Computed values

Compound & Case & Method & Remark & Result \\
\hline
surface reaction CO$_{2}$_ads → CO_ads + O_ads on Rh(111) with 6.0 × 10¹⁴ cm⁻² of preadsorbed O & surface cell area 1.01 nm² & rev-vdW-DF2 & not checked against measurements & ΔE$_{rxn}$ (species adsorbed separately) -0.09 eV \\
Mo(110) surface reaction step Al(CH$_{3}$)$_{3}$Cl(s) + MoOCl$_{2}$(s) → Al(CH$_{3}$)$_{2}$Cl(s) + MoO(CH$_{3}$)Cl$_{2}$(s), with (s) denoting an adsorbed surface species & - & RPBE//rev-vdW-DF2 & this method puts whole depositions too far uphill; a pose with a barely broken bond is lower; a bond is so stretched that an adsorbate may be little more than its pieces & ΔE$_{rxn}$ (species adsorbed separately) -0.51 eV \\
H-transfer step from adsorbed CH$_{3}$CC to the Co(0001) surface, CH$_{3}$CC* → CH$_{2}$CC* + H* & - & r2SCAN+rVV10//rev-vdW-DF2 & not checked against measurements & ΔE$_{rxn}$ (species adsorbed separately) 0.26 eV \\
H-transfer step from adsorbed CH$_{3}$C(CH$_{3}$)CH$_{3}$ to the Ru(10$\bar{1}$5) surface, CH$_{3}$C(CH$_{3}$)CH$_{3}$* → CH$_{3}$C(CH$_{2}$)CH$_{3}$* + H* & - & rev-vdW-DF2 & not checked against measurements & ΔE$_{rxn}$ (species adsorbed separately) -0.69 eV \\
amorphous phase of SiO$_{2}$ & reaction Si-O + H2O → Si-OH + H-O of one molecule with one Si-O bond, for cleavage of one 1.63 Å bond selected for a low transition-state energy, where the attacked Si has 4 O neighbors and the departing O has 2 Si neighbors, with an Si–O–Si angle of 117° & r2SCAN on r2SCAN+rVV10 geometries & the same calculation in r2SCAN+rVV10 missed its lab check on reaction energies; a learned potential made the glass; the attacked bond doesn't fully break & ΔE$_{rxn}$ (vs. free molecule + empty glass, negative = favourable) -0.03 eV \\
H-transfer step from adsorbed CH$_{3}$N(CH$_{2}$)CH$_{3}$ to the Ir(111) surface, CH$_{3}$N(CH$_{2}$)CH$_{3}$* → CH$_{3}$N(CH)CH$_{3}$* + H* & - & rev-vdW-DF2 & not checked against measurements & ΔE$_{rxn}$ (species adsorbed separately) -0.26 eV \\
amorphous HfO2 with 6.7 OH per nm² & reaction MoCl5 → MoCl4* + Cl* at a full inhibitor layer of 3-hexyne (bound by hexyne + H* → C6H11*; 2.5 per nm²), 1.19 nm² cell & optB88-vdW//r2SCAN+rVV10 & not checked against measurements; in the adsorbed product the ligand only bridges to the surface; includes a rearrangement of the surface; one patch of a glass that a learned potential made & reaction energy before product desorption, relative to the separated reactants -1.61 eV \\
amorphous Al$_{2}$O$_{3}$ surface with 7.2 fluorine atoms per square nanometer & etch step *AlF2 + *O + HF(g) + H2O(g) → *AlF2-F + *O-H + H2O(g) (HF splitting its H-F bond over AlF2 and O, with H2O as the proton's relay), Al site starting with two Al–F bonds (1.65, 1.72 Å) and two Al–O bonds (1.79, 1.82 Å), 1.11 nm² periodic cell & RPBE//r2SCAN+rVV10 & not checked against measurements; one patch of a glass that a learned potential made; one site of one small amorphous model; other bonds change too; the surface is metastable, as it has a lower form & net energy change from isolated reactants to isolated products -0.50 eV; overall reaction energy at the best site identified (reactants and products both separated) -1.47 eV; energy of the adsorbed products relative to the separated reactants -0.66 eV \\